First-principles data

| Compound | Symmetry | System | Theory | Calculated bandgap energy [eV] |
|---|---|---|---|---|
| CuMo$_{8}$ | I4/mmm | - | DFT-HSE06 | 0.00 |
| TiCo$_{6}$Si$_{5}$ | Cmmm | at 6 GPa | DFT-HSE06 | 0.00 |
| AgCo$_{3}$Al$_{4}$ | P4/mmm | - | DFT-r2SCAN | 0.00 |
| Zr$_{3}$PdNi$_{3}$Bi$_{4}$ | Pm | - | DFT-HSE06 | 0.00 |